DD-RSH-CAM gives $\mathrm{Au_{Ga}}$ in zinc-blende gallium antimonide (space group F$\bar{4}$3m) a closest gold–antimony distance, charge state 0 of 2.62 angstrom, a magnitude of the Au displacement from its lattice site for defect charge 0 of 0.01 angstrom, a closest gold–antimony distance, charge state -1 of 2.62 angstrom, a magnitude of the Au displacement from its lattice site for defect charge -1 of 0.01 angstrom, a closest gold–antimony distance, charge state -2 of 2.62 angstrom and a magnitude of the Au displacement from its lattice site for defect charge -2 of 0.01 angstrom.